Simulation summary

an Pd_4 cluster adsorbed on the α-cristobalite SiO2(101) surface at a coverage of 4.9 single silanols/nm² (unreacted with the surface) was studied in HSE06+D3(BJ)//r2SCAN+rVV10 (remark: the same calculation in r2SCAN+rVV10 missed its lab check; may include a change of the surface itself; the flat form isn't level), where its energy of the heaped or upright form less the flat-lying form equals -1.52 eV.

Within RPBE, a 5-atom Ag cluster on Cu(100) (unreacted with the surface) (remark: the same calculation in r2SCAN+rVV10 missed its lab check; a larger cell may hold a lower, longer shape) is found to have an energy of the heaped or upright form less the flat-lying form of 0.47 eV.

Within DFT-PBEsol, a 2-atom Ir cluster on the bare IrO2(110) surface (unreacted with the surface) (remark: the same calculation in r2SCAN+rVV10 missed its lab check; the thin slab distorts) is found to have an energy of the heaped or upright form less the flat-lying form of 2.07 eV.

a 2-atom Mo cluster on hydroxylated monoclinic HfO2(-111), with 2.3 terminal OH and 2.3 bridging OH per nm² (unreacted with the surface) was studied in rev-vdW-DF2 (remark: the same calculation in r2SCAN+rVV10 missed its lab check), where its energy of the heaped or upright form less the flat-lying form equals 1.26 eV.